Q: What does PBEsol on HSE06 geometries give for Cu_i-Sc_Hf in monoclinic hafnium dioxide (charge +1, spin 1/2, about C1 symmetry, nucleus: O with 1 Cu at 1.93 Å and 3 Hf at 2.15 to 2.21 Å, 1.93 Å from the atom with the most spin)?
A: The isotropic ¹⁷O hyperfine coupling a is -35.4 MHz, the axial ¹⁷O hyperfine coupling b (A∥ = a + 2b) is -18.1 MHz, the quadrupole coupling eQVzz/h of ¹⁷O is -3.54 MHz and the net spin on the atom (in its Voronoi cell) is 0.108 electrons.